Crystal & Case & Theory & ZPE [eV] & Smallest harmonic wavenumber [cm^-1] & Highest harmonic vibrational frequency [cm^-1] \\
\hline
gaseous SiOF(OH) & name: fluoro(hydroxo)oxosilicon & ωB97X-D3(BJ) & 0.587 & 323 & 3890 \\